We ran rVV10 on ordered AlTe₀.₂₅Se₀.₂₅S₀.₅ (P3m1) and found that its theoretical energy gap is 0.64 eV.
When InTlSe2 (I4/mcm) (+0.75% biaxial strain in the (001) plane) is calculated with revPBE+D3(BJ), the DOS near EF (about ±0.2 eV) is 0.273 states/eV per atom.
When Cs₂GeCl₃I₃ (R3m) (under uniaxial strain of +0.75% in the [0001] direction) is calculated with PBEsol, the energy difference ΔE with respect to the unstrained lattice is -0.011 meV per atom and the uniaxial tensile stress (negative in compression) is 0.119 GPa.
We ran LDA on ordered Ta₁.₅Nb₁.₅Sn (Pmm2) (under uniaxial strain of +1% in the [100] direction) and found that its theoretical energy gap is 0.00 eV.
In experiments on Si2N2O (sinoite, Cmc21) at ambient pressure, the density is 2.84 g/cm³. When Si₂N₂O (I4/mmm) (P = 4.5 GPa) is calculated with PBEsol, the unit-cell parameter a is 3.452 Å, the cell length c is 8.951 Å, the density ρ is 3.120 g/cm³, the mean NN distance is 1.703 Å and the average distance from the Si site to its 5 nearest neighbors is 1.791 Å.
We ran PBEsol on AgAu₂Zr₅Hf (Fmm2) and found that its DOS near EF (about ±0.2 eV) is 0.583 states/eV per atom.
We ran GLLB-SC on h-BN (P6₃/mmc) (under uniaxial strain of +2% in the [0001] direction) and found that its me* is 0.71 mₑ.
We ran Stillinger-Weber (force field) on ordered Cd₀.₅Hg₀.₅S₀.₅Te₀.₅ (R3m) ((0001) in-plane biaxial strain of +3%, no out-of-plane cell relaxation) and found that its energy difference ΔE with respect to the unstrained lattice is 19.21 meV per atom and its mean in-plane stress (negative in compression) is 3.376 GPa.